Task: estimate the r²SCAN, of the electrons alone, at long wavelengths result for Ca<sub>2</sub>GaAlO<sub>5</sub> [Ima2, no. 46].
Answer: birefringence 0.054 and refractive index 1.850

Q: What does r²SCAN, of the electrons alone, at long wavelengths give for V2Mo2O11 [Imm2]?
A: The birefringence is 0.314 and the refractive index is 2.279.

Q: What does HSE06, of the electrons alone, at long wavelengths give for K<sub>2</sub>Hf<sub>3</sub>O<sub>6</sub>(O<sub>2</sub>) [Cmcm, no. 63]?
A: The birefringence is 0.078 and the refractive index is 1.677.

Task: estimate the r²SCANh, of the electrons alone, at long wavelengths result for ordered Hg<sub>0.4</sub>Zn<sub>0.6</sub>S [Imm2, no. 44].
Answer: birefringence 0.020 and refractive index 2.486

Task: estimate the r²SCAN, of the electrons alone, at long wavelengths result for CsSn<sub>2</sub>I<sub>5</sub> [C2/m, no. 12].
Answer: birefringence 0.479 and refractive index 2.702

Q: What does r²SCAN, of the electrons alone, at long wavelengths give for AgNbO<sub>3</sub> [R3c, no. 161]?
A: The birefringence is 0.138 and the refractive index is 2.462.

Q: What does HSE06, on the structure from r²SCAN+rVV10, of the electrons alone, at long wavelengths give for Sr<sub>2</sub>Eu(PO<sub>4</sub>)<sub>2</sub> [R-3m, no. 166]?
A: The birefringence is 0.002 and the refractive index is 1.740.

Q: What does PBE0, of the electrons alone, at long wavelengths give for Ca<sub>4</sub>HfTi<sub>3</sub>Si<sub>4</sub>O<sub>20</sub> [P-1, no. 2]?
A: The birefringence is 0.142 and the refractive index is 1.898.

Q: What does r²SCANh, of the electrons alone, at long wavelengths give for Sn3W2O9 [C2]?
A: The birefringence is 0.169 and the refractive index is 2.314.

Task: estimate the r²SCAN, of the electrons alone, at long wavelengths result for coesite (SiO<sub>2</sub>).
Answer: birefringence 0.004 and refractive index 1.593
As measured, it has a size of the birefringence of 0.01 (coesite, single crystal, at 589 nm) and a refractive index of 1.599 (coesite, monoclinic, at 589 nm).

Q: What does r²SCANh, of the electrons alone, at long wavelengths give for La<sub>2</sub>GaN<sub>3</sub> [C2/c, no. 15]?
A: The birefringence is 0.144 and the refractive index is 2.674.

Task: estimate the HSE06, of the electrons alone, at long wavelengths result for CeHf<sub>3</sub>O<sub>8</sub> [P-1, no. 2].
Answer: birefringence 0.060 and refractive index 2.130

Task: estimate the HSEsol, of the electrons alone, at long wavelengths result for CdAlSiAs<sub>3</sub> [Cc, no. 9].
Answer: birefringence 0.097 and refractive index 3.102

Q: What does r²SCAN, of the electrons alone, at long wavelengths give for NbOF<sub>3</sub> [Cc, no. 9]?
A: The birefringence is 0.282 and the refractive index is 1.722.

Q: What does r²SCAN, of the electrons alone, at long wavelengths give for NaVO<sub>3</sub> [Cc, no. 9]?
A: The birefringence is 0.532 and the refractive index is 2.262.
Measurements on NaVO3 (β, metamunirite, Pnma) find a refractive index of 1.78 (at 589 nm, least principal value).

Task: estimate the HSE06, of the electrons alone, at long wavelengths result for CeHf<sub>7</sub>O<sub>16</sub> [P1, no. 1].
Answer: birefringence 0.047 and refractive index 2.139

Q: What does r²SCAN, of the electrons alone, at long wavelengths give for AlBN<sub>2</sub> [I-42d, no. 122]?
A: The birefringence is 0.016 and the refractive index is 2.124.

Task: estimate the r²SCAN, of the electrons alone, at long wavelengths result for BiAsO3 [P21/c].
Answer: birefringence 0.105 and refractive index 2.173

Task: estimate the r²SCANh, of the electrons alone, at long wavelengths result for Mg<sub>3</sub>ZnSi<sub>3</sub>As<sub>6</sub>Te [R3, no. 146].
Answer: birefringence 0.011 and refractive index 2.913

Q: What does r²SCANh, of the electrons alone, at long wavelengths give for BaTiOF4 [C2/c]?
A: The birefringence is 0.369 and the refractive index is 1.738.

Task: estimate the r²SCAN, of the electrons alone, at long wavelengths result for Na<sub>8</sub>Li(CN<sub>2</sub>)<sub>3</sub>(N<sub>3</sub>)<sub>3</sub> [Pm-3m, no. 221].
Answer: birefringence 0.000 and refractive index 1.601

Q: What does r²SCANh, of the electrons alone, at long wavelengths give for CuTa3O8 [Pmma]?
A: The birefringence is 0.207 and the refractive index is 2.274.

Q: What does PBE0, of the electrons alone, at long wavelengths give for SrClF<sub>5</sub> [P-1, no. 2]?
A: The birefringence is 0.195 and the refractive index is 1.445.

Q: What does r²SCANh, of the electrons alone, at long wavelengths give for SrC<sub>2</sub>N<sub>4</sub>H<sub>2</sub> [C2/c, no. 15]?
A: The birefringence is 0.316 and the refractive index is 1.680.

Task: estimate the r²SCANh, of the electrons alone, at long wavelengths result for NdPaO<sub>4</sub> [I4<sub>1</sub>/amd, no. 141].
Answer: birefringence 0.032 and refractive index 2.183

Q: What does r²SCAN+U, of the electrons alone, at long wavelengths give for AlVO<sub>4</sub> [C2/m, no. 12]?
A: The birefringence is 0.293 and the refractive index is 2.170.

Q: What does r²SCAN, of the electrons alone, at long wavelengths give for Pb<sub>3</sub>Bi<sub>2</sub>Te<sub>6</sub> [R-3m, no. 166]?
A: The birefringence is 0.460 and the refractive index is 4.918.

Task: estimate the r²SCAN0, of the electrons alone, at long wavelengths result for Cs2HfF6 [P-3m1].
Answer: birefringence 0.021 and refractive index 1.464

Task: estimate the HSE06, of the electrons alone, at long wavelengths result for TiSb2O5 [P21/m].
Answer: birefringence 0.186 and refractive index 1.840

Q: What does r²SCANh, of the electrons alone, at long wavelengths give for Zn2SnGeN4 [Pc]?
A: The birefringence is 0.041 and the refractive index is 2.396.

Task: estimate the r²SCAN, of the electrons alone, at long wavelengths result for SnTa2MoSe3S3 [P-1].
Answer: birefringence 0.567 and refractive index 3.710

Task: estimate the r²SCAN, of the electrons alone, at long wavelengths result for SrS2O6 [R-3].
Answer: birefringence 0.099 and refractive index 1.664